First-principles data

We ran r²SCAN0 on LaLuO8V2 (I-4m2, No. 119) (remark: doubtful: it includes the strain energy of another functional's geometry) and found that its mixing energy relative to LaVO4 and LuVO4 in the I41/amd structure is 29.27 meV/atom.